DFT results

| Compound | System | Method | Remark | Mixing energy relative to isostructural Bi2Te2Se and Bi2Te2S sheets [meV per atom] |
|---|---|---|---|---|
| Bi6Te6SeS2 | 2D sheet | PBEsol | doubtful: the cell and its end members may not have kept one structure | 2.348 |
| Bi6Te6Se2S | 2D sheet | PET-MAD-S 1.6 (machine-learned potential) | doubtful: the cell and its end members may not have kept one structure | 1.918 |